Calculated properties

HSE06 predicts that the (010) surface of URuB4 (Cmmm) (4.7 Å film) has a density of states within about 0.2 eV of the Fermi energy of 0.355 states/eV per atom.
HSE06+D3(BJ) gives BiZnCu (Cmcm) a density of states within about 0.2 eV of the Fermi energy of 0.247 states/eV per atom.